| formula | symmetry | system | theory | remark | Cu local moment for q = -1 (PAW sphere) [Bohr magnetons] | Cu local moment for q = -2 (PAW sphere) [Bohr magnetons] |
|---|---|---|---|---|---|---|
| anatase titanium dioxide | #141 | Cu_Ti | DFT-r2SCAN | the spin is unsure; this charge state isn't settled | 0.98 | 0.67 |